DFT results

compound; symmetry; system; method; theoretical band gap [eV]
HfVS4; #82; spins alternating (110) planes; HSE12s; 2.24